Computed values

crystal & symmetry & method & main peak of electron energy loss by TDDFT [eV] \\
\hline
cubic Cs2TlRuF6 & No. 225 & time-dependent r²SCAN & 22.3 \\
tetragonal VRh4Pt4 & No. 139 & time-dependent r²SCAN & 33.8 \\
Sr2SiS4 & P21/m & time-dependent r²SCAN & 17.0 \\
orthorhombic CaVO3 & - & time-dependent r²SCAN & 35.2 \\
cubic GaV4S8 & - & time-dependent r²SCAN & 22.4 \\
tetragonal Fe5Ir4 & No. 139 & time-dependent r²SCAN & 29.2 \\
trigonal MnTi2S6 & No. 164 & time-dependent r²SCAN & 21.7 \\
GdZrB4 & P6/mmm & time-dependent r²SCAN & 19.9 \\
CsCl-type YMg & - & time-dependent r²SCAN & 11.7 \\
monoclinic BaRh2Si9 & No. 15 & time-dependent r²SCAN & 19.3 \\
rhombohedral Ti4C3N & No. 166 & time-dependent r²SCAN & 24.2 \\
cubic CuMn2S4 & No. 227 & time-dependent r²SCAN & 21.7 \\
monoclinic V3S4 & No. 12 & time-dependent LDA & 22.3 \\
CuCoS4 & P21/c & time-dependent r²SCAN & 23.0 \\
orthorhombic Ti3Mo3B4 & No. 38 & time-dependent r²SCAN & 23.4 \\
rock-salt RaSe & Fm-3m & time-dependent r²SCAN & 22.6 \\